Computed values

[r²SCAN] KLi3Np2S6 (C2/m): theoretical E_g^dir = 1.09 eV, theoretical band gap with SOC = 0.80 eV
[r²SCAN] Fe4RhPd5 (C2/m): average Bader charge of Fe = 0.67 e, average Bader charge of Rh = -0.44 e, average Bader charge of Pd = -0.45 e
[r²SCAN] Al₃CuRhNiZr₃ (P-6): bulk modulus = 145 GPa
[r²SCAN] V₅K₃O₁₄ (P31m): mean K Bader volume = 19.9 Å3, mean V Bader volume = 7.3 Å3, mean O Bader volume = 16.4 Å3
[r2SCAN+rVV10] CuAg₂IBr₂ (Cmc2₁): volume per atom = 28.4 Å³/atom
[r²SCAN] Sn₂Ga₃Ir₆B₂ (P-62m) (remark: metallic, and in good metals electrons carry most of the heat): Pugh's ratio B/G = 2.23, P-wave velocity V_P = 4.93 km s⁻¹, v_t = 2.61 km s⁻¹, average speed of sound = 2.92 km s⁻¹, Debye temperature = 352 K, κ_ph,min = 0.92 W m⁻¹ K⁻¹
[r2SCAN+rVV10] Sn₃SrSe₄ (Pm): Sn 5s orbital occupancy per atom = 1.8, occupied Sn 5s band center relative to the valence band maximum = -6.15 eV, Sn 5p orbital occupancy per atom = 1.9, Se 4p orbital occupancy per atom = 4.7, occupied Se 4p band center relative to the valence band maximum = -2.89 eV
[r²SCAN] Y2NiPtAl4 (Amm2): elastic modulus c44 = 53.6 GPa, elastic modulus c55 = 66.4 GPa, elastic modulus c66 = 101 GPa
[r2SCAN+rVV10] AgRbCl₂ (Cmcm): theoretical E_g^dir = 2.73 eV
[r²SCAN] Sc5TiAs6 (C2/m): ε_1 at 633 nm = 9.9, optical dielectric constant (imaginary part, 633 nm) = 14
[r²SCAN] Pb2Cu(BO3)2 (P21/c): volume per atom = 12.7 Å³/atom
[r²SCAN] ordered Na₁.₅Li₀.₅CO₃ (C2/m): energy separation between the two highest valence bands = 0.09 eV
[r2SCAN + SOC] OsSi₄As₄ (P1): bandgap (r2SCAN, SOC included) = 1.38 eV
[r²SCAN] TaRhCa₂O₆ (P2₁/c): hole effective mass at 9 degrees from the direction perpendicular to the ab plane = 3.6 m₀, hole effective mass along b = 4.2 m₀, hole eff. mass (9° from a) = 4.8 m₀
[r²SCAN] PaK₂F₇ (C2/c): shear elastic modulus = 14.4 GPa, Young modulus = 38.5 GPa, ν = 0.34, density = 4.81 g/cm³, incompressibility K = 38.1 GPa, A_U = 3.6
[r2SCAN+rVV10] C₁₇H₁₃IN₂O₂Pd (P-1): average Bader charge of N = -1.29 e, average Bader charge of H = 0.13 e, average Bader charge of Pd = 0.48 e, average Bader charge of C = 0.19 e, average Bader charge of O = -1.21 e, average Bader charge of I = -0.41 e